DFT results

Within r2SCAN, from the Fermi surface, AgNiO3 (Cmmm) is found to have a mean plasma frequency of 1.90 eV. TiNiGe (R3m, rhombohedral) was studied in r2SCAN, from the Fermi surface, where its mean plasma frequency equals 0.73 eV. NaNi4O8 (C2/m, monoclinic) was studied in r2SCAN, from the Fermi surface, where its mean plasma frequency equals 1.40 eV.